[PBEsol] CsRbAgInBr6 in F-43m (remark: doubtful: the cell and its end members may not have kept one structure): energy of mixing from Cs2AgInBr6 and Rb2AgInBr6 in the Fm-3m structure = 0.181 meV/atom